Simulation summary

gas-phase reaction YCp2(OMe) → YCp2 + OMe | ωB97M(2)//PBE0-D3(BJ) (remark: not checked against measurements) | bond dissociation enthalpy at 298 K 474.3 kJ/mol
gaseous FeCl(CO)3, name: tricarbonylchloroiron | binary-encounter-Bethe (BEB) theory on Hartree-Fock orbitals with an ωB97M-V threshold (remark: not checked against measurements; Hartree-Fock's electronic state may differ from DFT's; a ground state's spin is unsure) | peak total electron-impact ionization cross section 13.4 Å² | electron energy at the peak of the ionization cross section 96 eV
reaction AlH2(Cp)* → AlH(Cp)* + H* on Al-terminated RuAl(100) | harmonic transition-state theory on optB88-vdW//rev-vdW-DF2 (remark: the same calculation in rev-vdW-DF2 missed its lab check on barriers; the saddle has no imaginary mode on a rigid slab) | log10 of the forward rate constant in s⁻¹ (200 °C) 3.1 | log10 of the forward rate constant in s⁻¹ (300 °C) 4.9 | log10 of the forward rate constant in s⁻¹ (400 °C) 6.1 | log10 of the backward rate constant in s⁻¹ (300 °C, per site at unit coverages) 10.8 | log10 of the reaction probability per collision from the gas (300 °C) 0.0
N_O defect in a-In-Zn-O (In/Zn = 1/1), O site originally coordinated by Zn (1.95 Å) and two In (2.05 and 2.11 Å) | r2SCAN (remark: a learned potential made the glass; not checked against measurements, and a related check on crystals missed; a single hole may be bound too weakly; one site in one model) | transition level below conduction band (+1/0) -0.04 eV | transition level below conduction band (0/-1) 0.29 eV | transition level above valence band (+1/0) 1.04 eV | transition level above valence band (0/-1) 0.71 eV
Si2N2O (space group Cmc21), B substituting for Si, global-minimum configuration found for each charge state | r2SCAN (remark: one charge would lose its carrier to a band; not checked against measurements) | transition level above valence band (+1/0) -0.18 eV | pressure coefficient of the transition level's height above the valence band (+1/0) 13 meV/GPa | pressure coefficient of the transition level's depth below the conduction band (+1/0) 54 meV/GPa
InGaZnO4 (amorphous, low density, 5.24 g/cm³), O atom (bonded to 1 In, 1 Ga and 1 Zn; 2.97 Å from the defect) at an O vacancy holding one H (charge +1; as H on metal; the missing O was bonded to 1 In and 2 Zn; nearest metals In at 1.9 Å, Zn at 2.2 Å, Zn at 2.3 Å, Zn at 3.3 Å and In at 4.1 Å) | HSE06 on r2SCAN geometries (remark: such values missed their lab check; a learned potential made the glass; includes a lasting rearrangement of the glass) | quadrupole coupling C_Q of ¹⁷O -5.11 MHz
gas-phase reaction Ga(NEt2)3 → Ga(NHEt)(NEt2)2 + C2H4 | PBE0-D3(BJ) | magnitude of the transition state's imaginary frequency 896 cm-1 | C-H distance in the transition state (breaking bond) 1.721 Å | N-C distance in the transition state (breaking bond) 1.557 Å | N-H distance in the transition state (forming bond) 1.137 Å
SrTl (space group Pm-3m) | PBEsol + Boltzmann transport with electron-phonon scattering (remark: the same calculation in r2SCAN missed its lab check on Hall coefficients for a constant mean free path; the phonons aren't converged) | ordinary weak-field Hall coefficient at 295 K (negative if electron-like) 1.39 ×10⁻¹⁰ m³/C | phonon-limited Hall mobility at 295 K 4.6 cm²/(V s)
gaseous RhI3, name: rhodium triiodide | ωB97M-V//ωB97X-D3(BJ) (remark: not checked against measurements; unsure, as CCSD(T) disagrees; a ground state's spin is unsure; not a one-electron transition, so may not be a spectrum's first strong band; probably a little low, as the bonds to iodine come out too short) | anion vertical detachment energy 4.56 eV
surface reaction Al(CH3)2BrCl(ads) + TiBr3(ads) → Ti(CH3)Br3(ads) + Al(CH3)BrCl(ads) on Al-terminated Al3Ti(110) | harmonic transition-state theory on r2SCAN+rVV10//rev-vdW-DF2 (remark: the same calculation in rev-vdW-DF2 missed its lab check on barriers; may include the slab's own magnetism; the program warned about an electronic state; the saddle is only one stage's, and another may be higher; DFT didn't follow the whole path) | log10 of the forward rate constant in s⁻¹ (200 °C, per site at unit coverages) 1.0 | log10 of the forward rate constant in s⁻¹ (300 °C, per site at unit coverages) 2.9 | log10 of the forward rate constant in s⁻¹ (400 °C, per site at unit coverages) 4.2
Cl at the coincidence interface of Ir(111) with Ti-terminated TiN(111), substituting on the most open Ir site, one solute atom per 1.02 nm², matched at 16:13 surface cells, rotated by 13.9°, TiN strained by 0.8% and 0.8% | r2SCAN (remark: not checked against measurements; an idealized interface, with no sites tried inside the TiN) | segregation energy from a substitutional site in bulk Ir (negative if bound) -1.42 eV
gas-phase ligand exchange Ru(dmpd)2 + AlH3 → RuH(dmpd) + AlH2(dmpd), dmpd: 2,4-dimethylpentadienyl | ωB97M-V//ωB97X-D3(BJ) | Eckart tunneling factor at the highest transition state (100 °C) 1 | Eckart tunneling factor at the highest transition state (200 °C) 1 | Eckart tunneling factor at the highest transition state (300 °C) 1 | Eckart tunneling factor at the highest transition state (400 °C) 1
gas-phase dissociation AlMe2(SiH3)⁻ → AlMe(SiH3)⁻ + CH3 | ωB97M-V//ωB97X-D3(BJ) (remark: not checked against measurements) | dissociation energy at 0 K 2.46 eV
gas-phase reaction Ru(MeCp)(dmpd) → Ru(MeCp) + dmpd, dmpd: 2,4-dimethylpentadienyl | a collision-limit estimate on ωB97M-V//PBE0-D3(BJ) (remark: not checked against measurements; unsure, as CCSD(T) disagrees) | log10 of an upper bound on the high-pressure rate constant in s⁻¹ (200 °C) -34.0 | log10 of an upper bound on the high-pressure rate constant in s⁻¹ (300 °C) -24.3 | log10 of an upper bound on the high-pressure rate constant in s⁻¹ (400 °C) -17.5
Si (space group Fd-3m), ordered alloy with Sn on 1 of 16 Si sites, neutral Si15Sn cell of symmetry F-43m, in shear on (111) along [11-2], other stresses relaxed | PBEsol | true shear stress (at 21% shear strain) 5.58 GPa | true shear stress (at 24.5% shear strain) 5.82 GPa | true shear stress (at 28% shear strain) 5.93 GPa | true shear stress (at 29.8% shear strain) 5.85 GPa | true shear stress (at 31.5% shear strain) 5.69 GPa
Hf(NEtMe)4 adsorbed on TiN(111), with a full layer of O in the places of the next N, and H on one O in three, adsorbed without dissociation, 0.62/nm² | r2SCAN+rVV10 (remark: an idealized termination; at best metastable, as a reacted form is lower in r2SCAN+rVV10) | shortest hydrogen bond (O-H···N, from the surface's H to the acceptor) 1.70 Å | largest change in Hf-N bond length on adsorption 0.072 Å | largest change in C-N bond length on adsorption 0.032 Å | largest change in C-H bond length on adsorption 0.011 Å
amorphous In-Ga oxide (In:Ga = 1:5), Ga atom (bonded to 4 O; 3.69 Å from the defect) at an O vacancy (charge +2; the missing O was bonded to 1 In and 2 Ga; nearest metals Ga at 2.0 Å, In at 2.4 Å, Ga at 2.5 Å, Ga at 3.4 Å and Ga at 3.7 Å) | r2SCAN (remark: such values missed their lab check; a learned potential made the glass; the structure isn't a minimum in HSE06; includes a lasting rearrangement of the glass) | quadrupole coupling C_Q of ⁷¹Ga 23.5 MHz | field-gradient asymmetry η 0.69
Sn adsorbed on free-standing single-layer GaS | HSE06 (remark: not checked against measurements) | formation energy when neutral (from α-Sn) 2.67 eV
amorphous In-Ga-Zn oxide (In:Ga:Zn = 1:3:2), O atom (bonded to 3 Ga; 3.30 Å from the defect) at an O vacancy (charge +2; the missing O was bonded to 1 In and 2 Ga; nearest metals Ga at 2.2 Å, In at 2.6 Å, Ga at 3.0 Å, Zn at 3.4 Å and In at 3.5 Å) | HSE06 on r2SCAN geometries (remark: such values missed their lab check; a learned potential made the glass; includes a lasting rearrangement of the glass) | quadrupole coupling C_Q of ¹⁷O 5.43 MHz
polar o-phase (Pca21) HfO2 (101) film with 8 layers of metal ions and vacuum on both sides, polar c axis, 1 NH substituting for O per face in a 36 Å² surface cell | r2SCAN+rVV10 (remark: not checked against measurements; it may have no barrier to the lower form; only metastable) | mean cation Bader charge in cation layer 1 (counted from the polarization's positive face) 2.54 e | mean cation Bader charge in cation layer 2 (counted from the polarization's positive face) 2.62 e | mean cation Bader charge in cation layer 3 (counted from the polarization's positive face) 2.66 e | mean cation Bader charge in cation layer 4 (counted from the polarization's positive face) 2.66 e | mean cation Bader charge in cation layer 5 (counted from the polarization's positive face) 2.66 e | mean cation Bader charge in cation layer 6 (counted from the polarization's positive face) 2.64 e
CF adsorbed on Ru(0001) precovered with 1 ML H in fcc hollows, adsorbed without dissociation, 0.99/nm² | r2SCAN+rVV10 (remark: at best metastable, as a reacted form is lower in r2SCAN+rVV10; a bond of the surface opens) | deformation energy of the surface 1.07 eV | deformation energy of the adsorbate 0.04 eV | interaction energy of the deformed adsorbate and surface -5.30 eV | nonlocal dispersion term of the adsorption energy -0.18 eV | zero-point energy change on adsorption 0.10 eV | highest harmonic wavenumber of the adsorbate 1205 cm-1
gaseous MoF3(NH2), name: amidotrifluoromolybdenum | ωB97X-D3(BJ) | Hirshfeld charge on the Mo atom 0.91 e | least positive Hirshfeld charge on one F atom -0.28 e | most positive Hirshfeld charge on one F atom -0.27 e | Hirshfeld charge on the amido ligand -0.09 e | Hirshfeld spin population on the Mo atom 1.63 | lowest Hirshfeld spin population on one F atom 0.07
gaseous VOCl3, name: trichlorooxovanadium | ωB97X-D3(BJ) | zero-point energy 0.226 eV | lowest harmonic wavenumber 128 cm-1 | highest harmonic wavenumber 1190 cm-1
MoO(OH)Br2 adsorbed on the Si-terminated Mo3Si(110) surface | RPBE//rev-vdW-DF2 (remark: the same calculation in rev-vdW-DF2 missed its lab check) | formation energy (against Mo(s), HBr(g), H2O(g) and H2(g)) -2.28 eV
the gas-phase reaction Sb(OMe)3 + H2O → Sb(OH)(OMe)2 + MeOH | CCSD(T)//PBE0-D3(BJ) (remark: not checked against measurements) | reaction enthalpy at 298 K 2.4 kJ/mol
the reaction Co(acac)3* → Co(CH3C(O)CHC(CH2)O)(acac)2* + H* on Al/Co-terminated CoAl(110), acac: acetylacetonate | RPBE//rev-vdW-DF2 | energy of the transition state relative to the gas-phase reactant 1.74 eV
TaCl5 adsorbed on fluorinated wurtzite ZnO(10-10), with 11.9 F per nm², coverage 0.75 per nm², intact | HSE06-D3//r2SCAN+rVV10 (remark: not checked against measurements; the surface is metastable, as it has a lower form; at best metastable, as a reacted form is lower in r2SCAN+rVV10; a bond of the surface opens) | adsorption energy (negative if bound) -1.60 eV
gas-phase dissociative electron attachment e⁻ + Me2C=CH2 → CH3C(CH2)2 + H⁻, parent molecule: isobutene | B2GP-PLYP-D3(BJ)//ωB97X-D3(BJ) (remark: not checked against measurements) | thermochemical threshold energy at 0 K 3.21 eV
a-In–Ga–Zn–O with cation ratio In:Ga:Zn = 5:1:3, O atom (bonded to 2 In and 1 Zn at 1.94 to 2.10 Å), quenched, defect-free, sample ID 3 | r2SCAN with semicore states (remark: such values missed their lab check; a learned potential made the glass) | quadrupole coupling C_Q of ¹⁷O 5.34 MHz
β-Si3N4(0001) with 6.0 NH2 and 6.0 NH per nm², etch step (*N)2(*NH)Si(NH2) + HF(g) → (*N)(*NH)SiF(NH2) + *NH (HF breaking the Si-N back bond (to *N), with a neighbouring group of the surface as the proton's relay), 1.50 nm² cell | RPBE//r2SCAN+rVV10 (remark: not checked against measurements) | adsorption energy before reaction (negative if bound) -0.44 eV
fivefold-coordinated site on the α-AlF3 (01-12) surface, reaction Al* + 3 F* + 3 NH3(g) → Al vacancy + Al(NH2)3(g) + 3 HF(g) at a top Al atom (originally bonded to 5 F), simulation cell with a 1.92 nm² cross-section parallel to the surface | r2SCAN+rVV10 (remark: this method missed its lab check on which materials etch) | overall reaction energy per atom removed 8.75 eV
the gas-phase reaction Ni(dmap)2 → Ni(dmap)(CH3) + CH3N(CH3)CH2CHO, dmap: 1-dimethylamino-2-propoxide | PBE0-D3(BJ) (remark: not checked against measurements; a ground state's spin is unsure) | reaction enthalpy at 298 K 229.7 kJ/mol | reaction entropy at 298 K and 1 bar 266 J/(mol K)